First-principles data

## monoclinic AlNbO4
HSE06 results
theoretical bandgap energy: 5.1 eV

## Zn3MoO6 (R3)
PBEsol results
remark: without LO-TO splitting
maximum zone-center phonon frequency (no LO-TO splitting): 784 cm^-1

## LiTiPtAl (F-43m)
PBEsol results
volume per atom: 14 Å3/atom

## Rb2PtH4 (I4/mmm)
LDA results
theoretical minimum vertical band gap: 2.552 eV